Simulation summary

Fe₆Sn₃SiGe₂ (space group No. 71) / PBEsol / B0 183 GPa